First-principles data

| Formula | Symmetry | Theory | Result |
|---|---|---|---|
| dimanganese boride (Mn2B) | No. 63 | DFT-r2SCAN | bulk modulus K 129 GPa |
| K4FeTe3 | No. 11 | DFT-r2SCAN | total magnetic moment per atom 0.00 μ_B/atom |
| MnFe2In3O9 | No. 63 | r²SCAN+U | total magnetic moment per atom 0.27 μ_B/atom |
| Bi2TcO5 | No. 130 | r²SCAN+rVV10 | mean atomic volume 14.5 A^3/atom |